First-principles data

crystal  system  functional  remark  result
a-InGaZnO₄ at a low density of 5.24 g/cm³  O atom (bonded to 1 In, 1 Ga and 1 Zn; 2.57 Å from the defect) at interstitial H (charge -1; as a hydroxyl; nearest metals Zn at 2.5 Å, Ga at 2.5 Å, In at 2.6 Å, In at 2.7 Å and Zn at 3.0 Å)  HSE06 on r2SCAN geometries  such values missed their lab check; a learned potential made the glass; metals trap two of the electrons, and in HSE06 such forms are almost never as stable as charge +1; includes a lasting rearrangement of the glass  quadrupole coupling C_Q of ¹⁷O 3.70 MHz
amorphous oxide of In and Ga in the atomic ratio 3:1  O atom (bonded to 3 In; 2.66 Å from the defect) at an O vacancy (charge 0; the missing O was bonded to 2 In and 1 Ga; nearest metals Ga at 1.6 Å, In at 2.0 Å, In at 2.6 Å, In at 2.9 Å and In at 3.7 Å)  LAK on r2SCAN geometries  such values missed their lab check; a learned potential made the glass  quadrupole coupling C_Q of ¹⁷O 3.42 MHz
amorphous In-Ga-Zn oxide (In:Ga:Zn = 1:3:6)  O atom (bonded to 1 In, 1 Ga and 2 Zn; 3.95 Å from the defect) at interstitial H (charge -1; as a hydroxyl; nearest metals Ga at 2.3 Å, Zn at 2.4 Å, Zn at 2.5 Å, Zn at 2.6 Å and Zn at 2.6 Å)  DFT-r2SCAN  such values missed their lab check; a learned potential made the glass; metals trap two of the electrons, and in HSE06 such forms are almost never as stable as charge +1; includes a lasting rearrangement of the glass  quadrupole coupling C_Q of ¹⁷O -2.64 MHz; field-gradient asymmetry η 0.87